Simulation summary

r²SCAN gives Fe6Al2B (P-62m) a net spin moment of 1.61 μB per atom.

r²SCAN gives MgPd6As4 (No. 187) a number of 4d electrons per palladium atom in filled states of 9.2, an occupied Pd 4d band centre relative to EF of -3.58 eV, a number of 4s electrons per arsenic atom in filled states of 1.7, an occupied As 4s band centre relative to EF of -11.77 eV, a number of 4p electrons per arsenic atom in filled states of 3.6 and an occupied As 4p band centre relative to EF of -4.46 eV.

r²SCAN predicts that CaMg2Rh2 (No. 127) has an average volume per atom of 17.7 Å³/atom.

r2SCAN+U predicts that Cu3TiF8 (No. 1) has a largest sphere-integrated spin magnetic moment of 0.71 Bohr magnetons.

r²SCAN predicts that Pd3GaSn (P21/m) has an unscreened free-carrier plasma energy ħω_p of 4.92 eV, a minimum unscreened plasma energy over polarizations of 4.41 eV, a lowest plasmon energy of 12.25 eV, a −ε′/ε″ (633 nm) of 0.37, an αs (opaque sample) of 38 % and a visible light transmittance of a 10 nm film of 29 %.

r2SCAN+U shifted to the HSE06 gap gives MgInCrO4 (No. 91) a direct absorption edge (α = 1 μm⁻¹) of 4.84 eV, a calculated onset–gap separation (E_onset − E_gap) of 0.71 eV, a direct absorption edge (α = 10 μm⁻¹) of 5.77 eV, an absorption coefficient at 589 nm from direct transitions of 0.00 per μm and an ideal solar conversion efficiency of a 0.5 micron thick PV cell without phonon-assisted absorption of 0.0 %.

r²SCAN gives ordered Sr0.5Ca0.5LaIn2 (No. 166) a DOS at the Fermi level of 0.60 per eV per atom.

r²SCAN predicts that SrAgIn (No. 62) has a calculated band gap Eg of 0.00 eV.